DFT results

GeAs2Se4 in R-3m | HSE06+D3 | cell volume per atom 21.6 Å3/atom
Zn2SiTe4 in I-42m | HSE06 | computed E_gap 1.97 eV
BiOI (bismuth(III) oxyiodide) in P4/nmm | HSE06 | computed E_gap 2.32 eV [experiment: band gap = 1.76 eV (indirect)]
Mn3V2O8 in Cmce | r2SCAN+U+rVV10 | elastic shear modulus 52 GPa | elastic modulus (E) 134 GPa